DFT results

tetragonal NiZr2N2 (I4/mmm, tetragonal) was studied in r²SCAN, where its ⟨ε2^inter⟩ (800–2500 nm) equals 11. orthorhombic La3NiRh2InSn2 (Amm2, orthorhombic) was studied in r²SCAN, where its ⟨ε2^inter⟩ (800–2500 nm) equals 28. Within r²SCAN, tetragonal Sc2Ru5SiB2 (P4/mbm, tetragonal) is found to have a ⟨ε2^inter⟩ (800–2500 nm) of 34. tetragonal Hf2RhCu3 (P4mm, tetragonal) was studied in r²SCAN, where its ⟨ε2^inter⟩ (800–2500 nm) equals 26. hexagonal BaRu2Ga9 (P6/mmm, hexagonal) was studied in r²SCAN, where its ⟨ε2^inter⟩ (800–2500 nm) equals 19. Within r²SCAN, Hf4GaC3 (P63/mmc) is found to have a ⟨ε2^inter⟩ (800–2500 nm) of 23. Within r²SCAN, rhombohedral LiPtF6 (R-3, rhombohedral) is found to have a ⟨ε2^inter⟩ (800–2500 nm) of 0.26. tetragonal FeZn2Ga (I4/mmm, tetragonal) was studied in r²SCAN, where its ⟨ε2^inter⟩ (800–2500 nm) equals 35. Within r²SCAN, tetragonal Sc2IrPt3Ge4 (P-4m2, tetragonal) is found to have a ⟨ε2^inter⟩ (800–2500 nm) of 24. tetragonal La2MgCoTe (P4/mmm, tetragonal) was studied in r²SCAN+rVV10, where its ⟨ε2^inter⟩ (800–2500 nm) equals 22. Mg8In2Ga (C2/m) was studied in r²SCAN, where its ⟨ε2^inter⟩ (800–2500 nm) equals 68. Within r²SCAN, tetragonal BaPtSnSi2 (I4mm, tetragonal) is found to have a ⟨ε2^inter⟩ (800–2500 nm) of 26. Within r²SCAN, hexagonal Mg4RhPtSn2 (P-6m2, hexagonal) is found to have a ⟨ε2^inter⟩ (800–2500 nm) of 18. orthorhombic Y2GaP (Cmcm, orthorhombic) was studied in r²SCAN, where its ⟨ε2^inter⟩ (800–2500 nm) equals 8.7. rhombohedral Ti2S3 (R-3, rhombohedral) was studied in r²SCAN, where its ⟨ε2^inter⟩ (800–2500 nm) equals 20. orthorhombic Zr2Ir3Pt3 (Pmmm, orthorhombic) was studied in r²SCAN, where its ⟨ε2^inter⟩ (800–2500 nm) equals 27.